zincblende ZnS [F-43m], H interstitial (H_{i}), charge -1, C2v symmetry, local vibrational mode: the 3rd highest of 3, a bend or wag of H across its bonds to Zn and Zn by RPBE at r2SCAN's lattice -> harmonic mode frequency ω (64-site supercell, Brillouin zone sampled at one point) 803 cm⁻¹
amorphous In-Ga-Zn oxide (In:Ga:Zn = 2:1:1), In atom (bonded to 6 O; to 5 O without the defect; 3.94 Å from the defect) at an O vacancy with one H 2.6 Å away (charge -1; as H on metal; the missing O was bonded to 1 In, 1 Ga and 2 Zn; the metals nearest to the vacant site are Ga at 1.6 Å, In at 1.7 Å, Zn at 2.2 Å, Zn at 2.3 Å and Zn at 3.6 Å) by r2SCAN (remark: such values missed their lab check, which had only other elements; a learned potential made the glass; metals trap two of the electrons, and in HSE06 such forms are almost never as stable as charge +1) -> ¹¹⁵In C_Q -279 MHz, η (EFG) 0.67
amorphous Al2O3 bearing OH, reconstructed and then loaded with 3.6 HF per square nanometre, recoil ejection of AlF from the surface, collective outward surface-normal recoil of 24.94 eV on AlF with its co-shared ligands, 5 Al-O and 1 F-Al substrate bonds, Al 3.63 Å below the highest atom, 1.11 nm² cell, 0 K, one trajectory, ejecta = kicked atoms and ligands that came along, less those that separated by r2SCAN molecular dynamics (remark: a learned potential made the glass) -> sphere-projected magnetic moment of the leaving fragment at 5.34 fs 0.00 μ_B, sphere-projected magnetic moment of the leaving fragment at 11.06 fs 0.00 μ_B, sphere-projected magnetic moment of the leaving fragment at 17.29 fs 0.00 μ_B, sphere-projected magnetic moment of the leaving fragment at 24.1 fs 0.00 μ_B, sphere-projected magnetic moment of the leaving fragment at 31.44 fs 0.00 μ_B, sphere-projected magnetic moment of the leaving fragment at 40.92 fs 0.00 μ_B
ordered Ga0.875Al0.125As [F-43m], Au substituting for Ga (Au_{Ga}), ordered-alloy cell, site 4a, As coordination number 4, mean interatomic distance to these As atoms 2.46 Å by DD-RSH-CAM (remark: this charge state isn't settled) -> shortest Au–As bond length, q = +1 2.47 Å, gold displacement from the lattice site in the +1 charge state 0.05 Å, shortest Au–As bond length, q = 0 2.47 Å, gold displacement from the lattice site in the 0 charge state 0.06 Å, shortest Au–As bond length, q = -1 2.48 Å, gold displacement from the lattice site in the -1 charge state 0.06 Å